First-principles data

Task: estimate the HSE06, as a correction to r2SCAN result for the (010) surface of Ca2MgWO6 [P21/c] (against: GaN) (remark: about 1.7 eV less on a face of like energy).
Answer: ionization potential from the HSE06 hybrid functional 8.06 eV and HSE06 electron affinity 3.11 eV

Task: estimate the HSE06, as a correction to r2SCAN+rVV10 result for the (001) face of monoclinic YO(NO₃) [C2/m] (remark: the crystal distorts in a learned potential).
Answer: ionization potential from the HSE06 hybrid functional 9.60 eV and E_vac − E_CBM (HSE06, most stable face) 4.37 eV

Task: estimate the HSE06, with the vacuum from r2SCAN+rVV10 result for the monoclinic HgMoO₄(111) surface [C2/c].
Answer: ionization potential from the HSE06 hybrid functional 8.15 eV and E_vac − E_CBM (HSE06, most stable face) 4.63 eV

Q: What does HSE06, as a correction to r2SCAN+rVV10 give for the tetragonal KAgS(001) surface [P4/nmm]?
A: The ionization potential from the HSE06 hybrid functional is 2.61 eV and the E_vac − E_CBM (HSE06, most stable face) is 0.86 eV.

Q: What does HSE06, as a correction to r2SCAN+rVV10 give for the (001) surface of Bi2Cr5O18 [C2]?
A: The ionization potential from the HSE06 hybrid functional is 9.55 eV and the E_vac − E_CBM (HSE06, most stable face) is 6.79 eV.

Q: What does HSE06, as a correction to r2SCAN give for the rhombohedral Cs₄TlPb₂BiF₁₂(101̄4) surface [R3̄] (remark: from the mean of two faces 0.6 eV apart)?
A: The ionization potential from the HSE06 hybrid functional is 5.09 eV and the HSE06 electron affinity is 0.45 eV.

Task: estimate the HSE06, as a correction to r2SCAN+rVV10 result for the (010) face of orthorhombic InO(OH) [Pmn2₁] (remark: about 1.2 eV more on a face of like energy).
Answer: ionization potential from the HSE06 hybrid functional 6.24 eV and E_vac − E_CBM (HSE06, most stable face) 2.52 eV

Task: estimate the HSE06, as a correction to r2SCAN+rVV10 result for the (001) surface of PbThO4 [P21].
Answer: ionization potential from the HSE06 hybrid functional 7.16 eV and E_vac − E_CBM (HSE06, most stable face) 4.62 eV

Q: What does HSE06, as a correction to r2SCAN give for the (001) surface of CaBi6O4(PO4)4 [P-1] (against: InP) (remark: about 1.2 eV more on a face of like energy)?
A: The ionization potential from the HSE06 hybrid functional is 6.58 eV and the HSE06 electron affinity is 1.64 eV.

Task: estimate the HSE06, as a correction to r2SCAN result for the (10-1) surface of ThZr2O6 [C2/m] (against: GaN).
Answer: ionization potential from the HSE06 hybrid functional 7.68 eV and HSE06 electron affinity 1.50 eV

Task: estimate the HSE06, as a correction to r2SCAN+rVV10 result for the trigonal Zn₂Ni(BF₄)₂F₆(0001) surface [P3̄].
Answer: ionization potential from the HSE06 hybrid functional 12.45 eV and HSE06 electron affinity 9.01 eV

Q: What does HSE06, as a correction to r2SCAN+rVV10 give for the orthorhombic ScVO₄(110) surface [Pnma]?
A: The ionization potential from the HSE06 hybrid functional is 8.86 eV and the E_vac − E_CBM (HSE06, most stable face) is 4.04 eV.